DFT results

With r²SCAN with spin–orbit coupling, we obtain for MgB7 (Imma) a undoped carriers of each sign (900 K) of 8.4e+15 per cm³.